Compound, Symmetry, System, Theory, Remark, Result
Mg(BF4)2, No. 164, -, r2SCAN+rVV10, -, calculated offset of the lowest direct gap above the band gap E_g in a free-standing single layer 0.00 eV; isolated-layer ionization energy IE (work function if metallic) 10.32 eV; vacuum level offset ΔE_vac between the two sides of an isolated layer 0.00 eV; calculated bandgap difference ΔE_g (isolated layer minus bulk crystal) 0.27 eV; net magnetic moment per unit area of a freestanding monolayer 0 μB per nm²
Na3MgNbO5, No. 2, -, HSE06, -, calculated direct gap E_g^dir 5.26 eV
NiOs2Ir2, I4/mmm, no spin, r2SCAN, -, E_form 0.06 eV per atom
PuB2C2, No. 127, -, r2SCAN, -, crystallographic density D_x 9.03 g/cm^3; E_hull (compound itself excluded from the hull) -28 meV atom⁻¹; cohesive energy E_c 6.61 eV per atom; density of states at the Fermi energy 0.80 per eV per atom
ZrCo3BeB, P6/mmm, no spin, r2SCAN, -, E_form -0.37 eV per atom
Cs2ReSe4, No. 62, -, r2SCAN+rVV10, -, largest atomic magnetic moment 0.52 μB; saturation magnetization 0.05 T; Fermi-level spin polarization magnitude 100 %; energy gain of the FM state over the most stable alternative spin configuration 8 meV per magnetic atom
LuPdZn2, No. 225, -, r2SCAN, -, net magnetization 0.00 μB per atom
Li2HfF6, No. 162, -, r2SCAN0, -, net magnetization 0.00 μB per atom
Dy2Ga5Al2Ge5, No. 1, -, PBEsol, -, average volume per atom 22.3 Å3/atom
RbKPd, Pnma, -, PBE, -, net magnetization 0.00 μB per atom
Cs2Cr3SbTe2, No. 38, -, r2SCAN, -, average volume per atom 33.2 Å3/atom
TiRuAs, No. 46, -, r2SCAN, the magnetic order is undecided, net magnetization 0.10 μB per atom
Mn4GeSe2, No. 139, -, r2SCAN, -, calculated E_g 0.89 eV
TaB3, C2/m, -, r2SCAN, -, average volume per atom 8.6 Å3/atom
TaSCl3, No. 71, -, PBE, -, crystallographic density D_x 3.39 g/cm^3; E_hull (compound itself excluded from the hull) 61 meV atom⁻¹; cohesive energy E_c 4.31 eV per atom
ZrIrP, No. 44, -, r2SCAN, -, net magnetization 0.00 μB per atom